Calculated properties

clean α-Al2O3(0001) surface, surface Al atom (bonded to 3 O, and to F of the adsorbate; 0.5 Å above the adsorbate-free surface's top heavy atom) beside reacted MoF6 (split into F4Mo (on Al and O) and 2 × F (on Al)), coverage 0.73 per nm² / HSE06 ΔSCF on r²SCAN+rVV10 geometries (remark: its lab check passed, but had no case like this; other products may be lower) / Al 2p3/2 binding energy shift relative to the substrate peak -0.17 eV